PBEsol gives trigonal TiCsO6I (No. 149) (-1% biaxial strain in the (0001) plane) a computed direct band gap of 2.012 eV.